{"formula": "Ga2Al2P3Cl3", "sg": "C2", "case": "(100) surface plane, film thickness 5.1 Å", "xc": "GGA-PBEsol", "surface energy [J/m2]": 0.5}
{"formula": "SrZrAg2Ga2", "sg": "Imm2", "case": "(100) surface plane, film thickness 8.6 Å", "xc": "GGA-PBE", "surface energy [J/m2]": 1.1}
{"formula": "L12 Ni3Fe", "sg": "Pm-3m", "case": "(111) surface, 4.0 Å film", "xc": "GGA-PBEsol", "surface energy [J/m2]": 2.4}
{"formula": "FeNiB2", "sg": "Amm2", "case": "(010) surface plane, film thickness 7.1 Å", "xc": "CHGNet 0.3.0 (machine-learned potential)", "surface energy [J/m2]": 1.6}